Simulation summary

Q: What does MACE-MPA-0 (machine-learned potential) give for Lu2RhCuGe4 in Amm2 (-3% uniaxial strain along [010])?
A: The elastic strain energy is 1.261 meV per atom and the uniaxial stress (tension positive) is -0.831 GPa.

Task: estimate the PET-MAD-S 1.6 (machine-learned potential) result for ordered SrZn2Ge0.5Si1.5 in P-4m2, tetragonal (-1% biaxial strain parallel to (001)).
Answer: elastic strain energy 1.448 meV per atom and mean biaxial stress (tension positive) -1.211 GPa